Simulation summary

Within r²SCAN, FeNaH3 (P6_3/mmc) (up-down-up-down spin configuration) (remark: doubtful: the run may have ended in a false, metastable or unconverged electronic or spin state) is found to have an energy relative to the FM-initialized state of -12.46 meV per Fe atom.
Within HSE06, HfFe2 (Fd-3m) (spins tetrahedral) (remark: doubtful) is found to have an energy relative to the FM-initialized state of 434.9 meV per Fe atom.
NbFeGe2 (Pmmn) (up-down-up-down spin configuration) was studied in PBEsol (remark: doubtful), where its energy relative to the FM-initialized state equals 301.2 meV per Fe atom.
Fe2Ba2O5 (P4/mmm) (uudd state) was studied in HSE06 (remark: doubtful), where its energy relative to the FM-initialized state equals -118.3 meV per Fe atom.
Within r²SCAN, CoFeC (P2/m) (90° spiral spin structure) (remark: doubtful) is found to have an energy relative to the FM-initialized state of 43.01 meV per Fe atom.
Within BLYP, Fe3VZr2 (R-3m) (120-degree spin ordering) (remark: doubtful: it includes the strain energy of another functional's geometry) is found to have an energy relative to the FM-initialized state of 39.41 meV per Fe atom.
PdFeSe4 (C2/m) (two-up, one-down spin sequence) was studied in r²SCAN+rVV10 (remark: doubtful), where its energy relative to the FM-initialized state equals 23.46 meV per Fe atom.
Within HSE06, FeLuNO (P4/mmm) (uudd state) (remark: doubtful: the cells may be in different spin or electronic states, so their differences needn't come from the stated change) is found to have an energy relative to the FM-initialized state of 167.7 meV per Fe atom.
Within mBEEF, GaFeMo (Imm2) (two-up, one-down spin sequence) (remark: doubtful: it includes the strain energy of another functional's geometry) is found to have an energy relative to the FM-initialized state of -90.74 meV per Fe atom.
hcp Fe (P6_3/mmc) (two-up, one-down spin sequence) was studied in r²SCAN (remark: doubtful), where its energy relative to the FM-initialized state equals 185.9 meV per Fe atom.
PbFe (P6/mmm) (two-up, one-down spin sequence) was studied in PBEsol (remark: doubtful), where its energy relative to the FM-initialized state equals 174.0 meV per Fe atom.